{"formula": "La3AuGa3Ge2", "sg": "P-62m", "case": "(10-10) facet, d_slab = 12.6 Å", "xc": "N12", "E_vac − EF [eV]": 2.26}